TiVW14 in Cmmm by r2SCAN => minimum V–W interatomic distance 2.72 Å, nearest-neighbour W–W distance 2.72 Å, minimum Ti–W interatomic distance 2.73 Å
Ge1 Hf1 Ta1 in Pnma by r2SCAN => minimum Ta–Ge interatomic distance 2.63 Å, minimum Hf–Ge interatomic distance 2.77 Å
BaCaMg2In4 in R-3m by r2SCAN => minimum Mg–In interatomic distance 2.95 Å, minimum Ca–In interatomic distance 3.25 Å, minimum Ba–In interatomic distance 3.64 Å
BaPdSnGe2 in I4mm by r2SCAN => minimum Pd–Ge interatomic distance 2.56 Å, minimum Pd–Sn interatomic distance 2.74 Å, minimum Ba–Ge interatomic distance 3.50 Å